DFT results

crystal & space group & system & theory & result \\
\hline
Ti$_{7}$TaC$_{8}$ & Fm$\bar{3}$m & 600 K & DFT-r2SCAN & third-order force as a percentage of the second-order force for classical thermal displacements 12; percentage contribution of four-phonon processes to the scattering of heat-carrying phonons 4 \\
PbIn2S4 & Pnma & at 300 K & DFT-r2SCAN & third-order force as a percentage of the second-order force for classical thermal displacements 19; percentage contribution of four-phonon processes to the scattering of heat-carrying phonons 17; tunnelling contribution as a percentage of thermal conductivity 35 \\
skutterudite CoAs$_{3}$ & - & 600 K & DFT-r2SCAN & third-order force as a percentage of the second-order force for classical thermal displacements 17; percentage contribution of four-phonon processes to the scattering of heat-carrying phonons 7; tunnelling contribution as a percentage of thermal conductivity 2 \\
CdGa4Sb4Se & R3m & at 300 K & r²SCAN+rVV10 & third-order force as a percentage of the second-order force for classical thermal displacements 18; percentage contribution of four-phonon processes to the scattering of heat-carrying phonons 19; tunnelling contribution as a percentage of thermal conductivity 1 \\
Ba2CuWO6 & I4/mmm & at 300 K & DFT-r2SCAN & third-order force as a percentage of the second-order force for classical thermal displacements 17; percentage contribution of four-phonon processes to the scattering of heat-carrying phonons 10; tunnelling contribution as a percentage of thermal conductivity 6 \\
defect chalcopyrite CdIn2Te4 & I-4 & at 600 K & r²SCAN+rVV10 & third-order force as a percentage of the second-order force for classical thermal displacements 29; percentage contribution of four-phonon processes to the scattering of heat-carrying phonons 22; tunnelling contribution as a percentage of thermal conductivity 6 \\
Ba$_{2}$Cd$_{2}$Sb$_{3}$ & C2/m & 300 K & r²SCAN+rVV10 & third-order force as a percentage of the second-order force for classical thermal displacements 23; percentage contribution of four-phonon processes to the scattering of heat-carrying phonons 6; tunnelling contribution as a percentage of thermal conductivity 9 \\
kagome Fe3Sn2 & R-3m & at 600 K & DFT-r2SCAN & third-order force as a percentage of the second-order force for classical thermal displacements 26; percentage contribution of four-phonon processes to the scattering of heat-carrying phonons 13; tunnelling contribution as a percentage of thermal conductivity 31 \\
NiPdGaF$_{6}$ & C2/c & 300 K & r²SCAN+U & third-order force as a percentage of the second-order force for classical thermal displacements 21; percentage contribution of four-phonon processes to the scattering of heat-carrying phonons 13; tunnelling contribution as a percentage of thermal conductivity 11 \\
MgHg$_{2}$CdS$_{4}$ & I$\bar{4}$2m & 300 K & r²SCAN+rVV10 & third-order force as a percentage of the second-order force for classical thermal displacements 26; percentage contribution of four-phonon processes to the scattering of heat-carrying phonons 39; tunnelling contribution as a percentage of thermal conductivity 14 \\
hexagonal Co$_{3}$N & - & 300 K & DFT-r2SCAN & third-order force as a percentage of the second-order force for classical thermal displacements 23; percentage contribution of four-phonon processes to the scattering of heat-carrying phonons 13; tunnelling contribution as a percentage of thermal conductivity 1 \\
Zn2Al3CrO8 & R-3m & at 300 K & r²SCAN+U & third-order force as a percentage of the second-order force for classical thermal displacements 13; percentage contribution of four-phonon processes to the scattering of heat-carrying phonons 3; tunnelling contribution as a percentage of thermal conductivity 2 \\
PbCdOCl$_{2}$ & P2$_{1}$/c & 300 K & DFT-r2SCAN & third-order force as a percentage of the second-order force for classical thermal displacements 22; percentage contribution of four-phonon processes to the scattering of heat-carrying phonons 13; tunnelling contribution as a percentage of thermal conductivity 20 \\
Mg$_{2}$Mn$_{2}$Ta$_{2}$O$_{9}$ & P$\bar{3}$c1 & 300 K & r²SCAN+U & third-order force as a percentage of the second-order force for classical thermal displacements 16; percentage contribution of four-phonon processes to the scattering of heat-carrying phonons 6; tunnelling contribution as a percentage of thermal conductivity 9 \\
Ac$_{2}$Zr$_{2}$O$_{7}$ & Fd$\bar{3}$m & 600 K & DFT-r2SCAN & third-order force as a percentage of the second-order force for classical thermal displacements 19; percentage contribution of four-phonon processes to the scattering of heat-carrying phonons 17; tunnelling contribution as a percentage of thermal conductivity 39 \\
NiSeS & P2$_{1}$3 & 600 K & DFT-r2SCAN & third-order force as a percentage of the second-order force for classical thermal displacements 23; percentage contribution of four-phonon processes to the scattering of heat-carrying phonons 8; tunnelling contribution as a percentage of thermal conductivity 6 \\
Ga$_{3}$AlSe$_{4}$ & P6$_{3}$mc & 300 K & r²SCAN+rVV10 & third-order force as a percentage of the second-order force for classical thermal displacements 17; percentage contribution of four-phonon processes to the scattering of heat-carrying phonons 9; tunnelling contribution as a percentage of thermal conductivity 0.00 \\
Mg$_{30}$MnFeO$_{32}$ & Pmmm & 600 K & r²SCAN+U & third-order force as a percentage of the second-order force for classical thermal displacements 17; percentage contribution of four-phonon processes to the scattering of heat-carrying phonons 8 \\
Y$_{2}$C electride & - & 600 K & r²SCAN+rVV10 & third-order force as a percentage of the second-order force for classical thermal displacements 23; percentage contribution of four-phonon processes to the scattering of heat-carrying phonons 8; tunnelling contribution as a percentage of thermal conductivity 1 \\
pyrochlore Tm$_{2}$Ru$_{2}$O$_{7}$ & - & 600 K & DFT-r2SCAN & third-order force as a percentage of the second-order force for classical thermal displacements 19; percentage contribution of four-phonon processes to the scattering of heat-carrying phonons 13; tunnelling contribution as a percentage of thermal conductivity 25 \\
BaCa4Cu2N4 & P4/ncc & at 300 K & DFT-r2SCAN & third-order force as a percentage of the second-order force for classical thermal displacements 19; percentage contribution of four-phonon processes to the scattering of heat-carrying phonons 5; tunnelling contribution as a percentage of thermal conductivity 10 \\
Sr2BiInO6 & P21/c & at 300 K & DFT-r2SCAN & third-order force as a percentage of the second-order force for classical thermal displacements 17; percentage contribution of four-phonon processes to the scattering of heat-carrying phonons 10; tunnelling contribution as a percentage of thermal conductivity 13 \\
ScZrMoO$_{6}$ & P4$_{2}$nm & 300 K & r²SCAN+U & third-order force as a percentage of the second-order force for classical thermal displacements 15; percentage contribution of four-phonon processes to the scattering of heat-carrying phonons 10; tunnelling contribution as a percentage of thermal conductivity 13 \\
FeCrTeO$_{6}$ & P4$_{2}$nm & 600 K & r²SCAN+U & third-order force as a percentage of the second-order force for classical thermal displacements 19; percentage contribution of four-phonon processes to the scattering of heat-carrying phonons 6; tunnelling contribution as a percentage of thermal conductivity 5 \\